Simulation summary

crystal  space group  theory  result
Hf<sub>2</sub>Nb<sub>2</sub>Cu  I4/mmm, #139  PBEsol  elastic stiffness coefficient c<sub>33</sub> 176.5 GPa; elastic stiffness coefficient c<sub>44</sub> 57.48 GPa; polarization-averaged intraband plasma energy 4.844 eV; basal-plane Drude plasma energy ħω_p 5.472 eV; Drude ħω_p (c-axis component) 3.243 eV; ⟨ρλ⟩ (orientational average) 9.216 10⁻¹⁶ Ω m²
MgZn<sub>2</sub>Hg<sub>2</sub>Te<sub>5</sub>  Imm2, #44  PBEsol  ΔE<sub>f</sub> -0.37 eV per atom